Computed values

At the r2SCAN + one-dimensional multiphonon theory with HSE06 coupling level, a vacancy of C in 3C-SiC (space group F-43m) (net spin 0 μB at charge +2 and 1 μB at charge +1) (remark: such values missed their lab check badly, and real capture can be far faster) shows a direct multiphonon capture cross-section at 300 K (hole capture at charge +1) of 6.8e-20 cm².

According to DD-r2SCAN + one-dimensional multiphonon theory with HSE06 coupling, a cadmium atom occupying a gallium lattice site (CdGa) in β-Ga2O3 (at the Ga site with 6 O neighbors (average distance 2.00 Å), spin moment 2 μB in the +1 charge state and 1 μB in the 0 charge state) (remark: the carrier moves to other atoms on the way, and a lower barrier may exist; the host also self-traps holes; such values missed their lab check badly, and real capture can be far faster) has a direct multiphonon capture cross-section at 300 K (hole capture at charge 0) of 5.4e-16 cm².

According to HISS + one-dimensional multiphonon theory with HSE06 coupling, an yttrium atom occupying a calcium lattice site (YCa) in cubic CaF2 (spin magnetic moments of 0 and 1 μB in charge states +1 and 0, respectively) (remark: one charge is never the lowest (negative U); from an extrapolated curve; other routes probably dominate; such values missed their lab check badly, and real capture can be far faster) has a direct multiphonon capture cross-section at 300 K (electron capture at charge +1) of 7.6e-15 cm².

According to r2SCAN + one-dimensional multiphonon theory with HSE06 coupling, a carbon interstitial defect paired with aluminum on a lattice site (C_i–Al_Si) in diamond cubic Si (space group Fd-3m) (net spin moment: 0 μB for charge +1, 1 μB for charge 0, metastable defect configuration for charge 0) (remark: it has rearranged away from the named sites; the same atoms are lower as another defect; from an extrapolated curve; other routes probably dominate; such values missed their lab check badly, and real capture can be far faster) has a direct multiphonon capture cross-section at 300 K (electron capture at charge +1) of 3.1e-22 cm².